formula & case & method & remark & E(Ti_Rh + V_Rh pair) − E(most stable Ti state there) [eV] \\
\hline
Ti diffusion along the coincidence interface of Rh(111) with Ti-terminated TiN(111) & coincidence-site match of 16:13 surface cells, θ = 13.9°, TiN strain -0.4%, -0.4% & RPBE & the same calculation in r2SCAN missed its lab check; an idealized interface; metastable, as the host can rebuild around the defect & 1.23 \\